Computed values

1. HfHgSe2 (R-3m, #166): r²SCAN+rVV10 conduction-band density-of-states effective mass 1.0 m_e, Nc at 300 K 2.6e+19 cm^-3, E_CB2 − E_CB1 1.96 eV, effective mass of holes 0.33 m_e, m*_DOS,h 1.2 m_e, valence-band effective DOS at 300 K 3.3e+19 cm^-3
2. NbSe4V (P-6m2, #187): r²SCAN+rVV10 elastic tensor component C11 143 GPa, elastic tensor component C12 47.4 GPa, elastic tensor component C13 9.2 GPa, elastic tensor component C33 46.1 GPa, elastic tensor component C44 9.4 GPa
3. La2NiP2 (P6_3/mmc, #194): r2SCAN principal EFG component Vzz at the La site -3.64 ×10²¹ V/m², EFG asymmetry parameter η at the La site 0.00, magnitude of CQ(La) 18.1 MHz, position of the highest-frequency peak in the lanthanum NQR spectrum 3.88 MHz, principal EFG component Vzz at the Ni site 6.89 ×10²¹ V/m², EFG asymmetry parameter η at the Ni site 0.00
4. HfMn4Ti5 (P4/mmm, #123): r2SCAN number of electrons in occupied 5d states per Hf atom 3.3, Hf 5d-band center vs. EF (occupied states) -1.41 eV, number of electrons in occupied 3d states per Ti atom 2.9, Ti 3d-band center vs. EF (occupied states) -1.67 eV, number of electrons in occupied 3d states per Mn atom 5.9, Mn 3d-band center vs. EF (occupied states) -1.85 eV